{"compound": "Ca6Pt5", "space_group": "Immm", "method": "r²SCAN, intrinsic part, bands filled at 300 K", "r2SCAN spin Hall conductivity with spin polarization parallel to the spin current [ħ/e S/cm]": 86, "spin Hall conductivity (r2SCAN) [ħ/e S/cm]": 152}
{"compound": "TiTa5C6", "space_group": "C2/m", "method": "r²SCAN, intrinsic part, bands filled at 300 K", "r2SCAN spin Hall conductivity with spin polarization parallel to the spin current [ħ/e S/cm]": 87, "spin Hall conductivity (r2SCAN) [ħ/e S/cm]": -253}
{"compound": "Sb3Te2S2", "space_group": "C2/m", "method": "r²SCAN, intrinsic part, bands filled at 300 K", "r2SCAN spin Hall conductivity with spin polarization parallel to the spin current [ħ/e S/cm]": 275, "spin Hall conductivity (r2SCAN) [ħ/e S/cm]": -66}
{"compound": "1T-zirconium(IV) telluride", "space_group": "P-3m1", "method": "r²SCAN, intrinsic part, bands filled at 300 K", "r2SCAN spin Hall conductivity with spin polarization parallel to the spin current [ħ/e S/cm]": 45, "spin Hall conductivity (r2SCAN) [ħ/e S/cm]": -44}
{"compound": "AlTa7N8", "space_group": "Fm-3m", "method": "r²SCAN, intrinsic part, bands filled at 300 K", "r2SCAN spin Hall conductivity with spin polarization parallel to the spin current [ħ/e S/cm]": 0, "spin Hall conductivity (r2SCAN) [ħ/e S/cm]": -552}
{"compound": "ZrSnTe", "space_group": "P4/nmm", "method": "r²SCAN, intrinsic part, bands filled at 300 K", "r2SCAN spin Hall conductivity with spin polarization parallel to the spin current [ħ/e S/cm]": 134, "spin Hall conductivity (r2SCAN) [ħ/e S/cm]": -77}
{"compound": "alpha-pentatantalum trisilicide", "space_group": "I4/mcm", "method": "r²SCAN, intrinsic part, bands filled at 300 K", "r2SCAN spin Hall conductivity with spin polarization parallel to the spin current [ħ/e S/cm]": 248, "spin Hall conductivity (r2SCAN) [ħ/e S/cm]": -986}
{"compound": "Ba3Ag3Au2", "space_group": "Cmcm", "method": "r²SCAN, intrinsic part, bands filled at 300 K", "r2SCAN spin Hall conductivity with spin polarization parallel to the spin current [ħ/e S/cm]": 69, "spin Hall conductivity (r2SCAN) [ħ/e S/cm]": 243}
{"compound": "rock-salt lanthanum monoantimonide", "space_group": "Fm-3m", "method": "r²SCAN, intrinsic part, bands filled at 300 K", "r2SCAN spin Hall conductivity with spin polarization parallel to the spin current [ħ/e S/cm]": 0, "spin Hall conductivity (r2SCAN) [ħ/e S/cm]": -4}
{"compound": "PbNb6Te8", "space_group": "P-3", "method": "r²SCAN, intrinsic part, bands filled at 300 K", "r2SCAN spin Hall conductivity with spin polarization parallel to the spin current [ħ/e S/cm]": 146, "spin Hall conductivity (r2SCAN) [ħ/e S/cm]": -129}
{"compound": "Tl2Pd3Se4", "space_group": "Fmmm", "method": "r²SCAN, intrinsic part, bands filled at 300 K", "r2SCAN spin Hall conductivity with spin polarization parallel to the spin current [ħ/e S/cm]": 1, "spin Hall conductivity (r2SCAN) [ħ/e S/cm]": -6}
{"compound": "W2NiB2", "space_group": "Immm", "method": "r²SCAN, intrinsic part, bands filled at 300 K", "r2SCAN spin Hall conductivity with spin polarization parallel to the spin current [ħ/e S/cm]": 234, "spin Hall conductivity (r2SCAN) [ħ/e S/cm]": -1337}
{"compound": "HfCuGa", "space_group": "P6_3/mmc", "method": "r²SCAN, intrinsic part, bands filled at 300 K", "remark": "two meshes differ by 9", "r2SCAN spin Hall conductivity with spin polarization parallel to the spin current [ħ/e S/cm]": 13}
{"compound": "L12 Ni3Ge", "space_group": "Pm-3m", "method": "r²SCAN, intrinsic part, bands filled at 300 K", "r2SCAN spin Hall conductivity with spin polarization parallel to the spin current [ħ/e S/cm]": 0, "spin Hall conductivity (r2SCAN) [ħ/e S/cm]": 45}
{"compound": "ZrS5", "space_group": "Cmcm", "method": "r²SCAN, intrinsic part, bands filled at 300 K", "r2SCAN spin Hall conductivity with spin polarization parallel to the spin current [ħ/e S/cm]": 233, "spin Hall conductivity (r2SCAN) [ħ/e S/cm]": 156}
{"compound": "Ni2Sb3Te", "space_group": "Pm", "method": "r²SCAN, intrinsic part, bands filled at 300 K", "r2SCAN spin Hall conductivity with spin polarization parallel to the spin current [ħ/e S/cm]": 220, "spin Hall conductivity (r2SCAN) [ħ/e S/cm]": 143}
{"compound": "ScHf2C3", "space_group": "P-3m1", "method": "r²SCAN, intrinsic part, bands filled at 300 K", "r2SCAN spin Hall conductivity with spin polarization parallel to the spin current [ħ/e S/cm]": 16, "spin Hall conductivity (r2SCAN) [ħ/e S/cm]": -179}
{"compound": "Ba3Bi5", "space_group": "Fdd2", "method": "r²SCAN, intrinsic part, bands filled at 300 K", "r2SCAN spin Hall conductivity with spin polarization parallel to the spin current [ħ/e S/cm]": 242, "spin Hall conductivity (r2SCAN) [ħ/e S/cm]": 118}
{"compound": "YTe2", "space_group": "P4/nmm", "method": "r²SCAN, intrinsic part, bands filled at 300 K", "r2SCAN spin Hall conductivity with spin polarization parallel to the spin current [ħ/e S/cm]": 72, "spin Hall conductivity (r2SCAN) [ħ/e S/cm]": -32}
{"compound": "La3Ni3Zn", "space_group": "Cmcm", "method": "r²SCAN, intrinsic part, bands filled at 300 K", "r2SCAN spin Hall conductivity with spin polarization parallel to the spin current [ħ/e S/cm]": 129, "spin Hall conductivity (r2SCAN) [ħ/e S/cm]": 166}
{"compound": "NiAs-type IrSn", "space_group": "P63/mmc", "method": "r²SCAN, intrinsic part, bands filled at 300 K", "r2SCAN spin Hall conductivity with spin polarization parallel to the spin current [ħ/e S/cm]": 153, "spin Hall conductivity (r2SCAN) [ħ/e S/cm]": 499}
{"compound": "Ni3Sn-type Mg0.75Cd0.25", "method": "r²SCAN, intrinsic part, bands filled at 300 K", "remark": "two meshes differ by 36", "r2SCAN spin Hall conductivity with spin polarization parallel to the spin current [ħ/e S/cm]": 22}
{"compound": "W2CoB2", "space_group": "Immm", "method": "r²SCAN, intrinsic part, bands filled at 300 K", "r2SCAN spin Hall conductivity with spin polarization parallel to the spin current [ħ/e S/cm]": 72, "spin Hall conductivity (r2SCAN) [ħ/e S/cm]": -221}
{"compound": "Ra3OsO7", "space_group": "P4/mbm", "method": "r²SCAN, intrinsic part, bands filled at 300 K", "r2SCAN spin Hall conductivity with spin polarization parallel to the spin current [ħ/e S/cm]": 2, "spin Hall conductivity (r2SCAN) [ħ/e S/cm]": 1}